Calculated properties

Within DFT-PBE, orthorhombic vanadium disulfide (Pnnm, no. 58) is found to have a volume of 17.5 Å³/atom. GaAl4Sb5 (R3m) was studied in DFT-PBEsol, where its mean electron mass equals 0.07 m_e.